formula & case & theory & remark & shortest S–Ti interatomic distance involving the solute [Å] & shortest S–Sc interatomic distance involving the solute [Å] & shortest S–Al interatomic distance involving the solute [Å] & on-site moment of the S solute by Hirshfeld population analysis [μB] & site volume of the S solute from Voronoi tessellation [Å3] \\
\hline
sulfur on Al sites in the Al3Sc(111) / Ti-terminated TiN(111) coincidence interface & site of lowest segregation energy, one solute atom per 0.87 nm², near-coincidence match of 1:4 surface cells, in-plane rotation 0°, misfit accommodated by straining TiN -3.4% and -3.4% & DFT (r2SCAN) & an idealized interface, with no sites tried inside the TiN & 2.47 & 2.80 & 2.93 & 0.00 & 16.9 \\